| formula | symmetry | functional | surface energy [J/m2] |
|---|---|---|---|
| (101̄)-oriented ordered Mg₀.₇₅Cd₀.₂₅O surface | Cm, monoclinic | r2SCAN | 1.24 |
| (100)-oriented In₅Li₂ surface | C2/m, monoclinic | r2SCAN | 0.46 |